Simulation summary

crystal & space group & system & functional & remark & site spin magnetisation (Voronoi-cell integration) [electrons] \\
\hline
diamond cubic Si & Fd$\bar{3}$m & substitutional Au atom, charge 0, spin 1/2, about C1 symmetry, nucleus: Si with 4 Si at 2.35 to 2.36 Å, 3.81 Å from the atom with the most spin & r2SCAN on HSE06 geometries & not the lowest state that a search found; the ground state is unsure & 0.034 \\